Simulation summary

Task: estimate the r²SCAN+rVV10 result for a wurtzite GaN(0001) film sandwiched between Ti-terminated TiC(111) electrodes under short-circuit conditions (sharp-interface monodomain model, 8 cation planes, TiC (NaCl prototype, Fm-3m) strained to the film's in-plane cell) (remark: not checked against measurements).
Answer: strain normal to the interface at the film's mid-thickness, taking bulk with the same in-plane lattice as zero -0.1 % and average out-of-plane polar displacement of cations relative to anions in the bulk 0.64 Å

Task: estimate the r²SCAN+rVV10 result for a wurtzite Al₀.₇₅Sc₀.₂₅N(0001) film sandwiched between Zr-terminated ZrN(111) electrodes under short-circuit conditions (monodomain ordered-alloy ferroelectric (zigzag minority-cation chains) 8 cation layers thick, B1 ZrN constrained to its in-plane lattice, abrupt interfaces) (remark: not checked against measurements).
Answer: strain normal to the interface at the film's mid-thickness, taking bulk with the same in-plane lattice as zero 0.5 % and average out-of-plane polar displacement of cations relative to anions in the bulk 0.55 Å